Calculated properties

Ir2Ni8Zn (space group C2/m) was studied in PBEsol+DMFT, where its maximum dynamically screened moment of a d shell in the paramagnetic state equals 0.197 μB, its instantaneous d-shell moment (maximum over sites) equals 1.040 μB and its effective mass enhancement equals 1.615.
Within PBEsol+DMFT, a neutral Sc-on-vanadium antisite defect in ScV2Ga4 (space group #139) (simulation box of 28 atoms) is found to have a maximum dynamically screened moment of a d shell in the paramagnetic state of 0.514 μB and an instantaneous d-shell moment (maximum over sites) of 1.982 μB.
Within PBEsol+DMFT, Mn2Fe3 (space group C2/m) is found to have a maximum dynamically screened moment of a d shell in the paramagnetic state of 0.759 μB, an instantaneous d-shell moment (maximum over sites) of 2.115 μB and an effective mass enhancement of 1.929.
An As substitutional on Si in ZrCoSiGe (space group #160) (25% As-doped) was studied in PBEsol+DMFT, where its maximum dynamically screened moment of a d shell in the paramagnetic state equals 0.122 μB and its instantaneous d-shell moment (maximum over sites) equals 1.335 μB.